* amorphous In-Ga-O with In:Ga = 3:1, O atom (bonded to 4 In at 2.09 to 2.24 Å), non-defective cell, melt-quench realization 4: r²SCAN with semicore states (remark: such values missed their lab check; a learned potential made the glass) quadrupole coupling C_Q of ¹⁷O 1.76 MHz
* amorphous In-Ga-Zn-O (In:Ga:Zn = 4:2:3), O atom (bonded to 1 In, 1 Ga and 2 Zn; to 1 Ga and 2 Zn without the defect; 3.51 Å from the defect) at an O vacancy holding two H (charge +2; as one H on metal and a hydroxyl; the missing O was bonded to 3 In; nearest metals In at 2.1 Å, In at 2.5 Å, Zn at 2.8 Å, In at 2.9 Å and Zn at 3.4 Å): r2SCAN (remark: such values missed their lab check; a learned potential made the glass) quadrupole coupling C_Q of ¹⁷O -2.94 MHz, field-gradient asymmetry η 0.75
* low-density a-InGaZnO$_{4}$ (ρ = 5.53 g/cm³), O atom (bonded to 1 In, 1 Ga and 1 Zn; 3.28 Å from the defect) at interstitial H (charge -1; as H on metal; nearest metals In at 1.9 Å, In at 2.3 Å, Ga at 3.2 Å, In at 3.2 Å and In at 3.3 Å): r2SCAN (remark: such values missed their lab check; a learned potential made the glass; usually not the lowest form at this charge) quadrupole coupling C_Q of ¹⁷O 5.89 MHz, field-gradient asymmetry η 0.35
* amorphous In-Ga-Zn-O (In:Ga:Zn = 5:1:3), O atom (bonded to 3 In and 1 Zn; 3.63 Å from the defect) at an O vacancy (charge 0; the missing O was bonded to 2 In and 2 Zn; nearest metals Zn at 1.7 Å, Zn at 1.8 Å, In at 2.4 Å, In at 2.7 Å and Zn at 2.7 Å): LAK on r²SCAN geometries (remark: such values missed their lab check; a learned potential made the glass) quadrupole coupling C_Q of ¹⁷O 1.36 MHz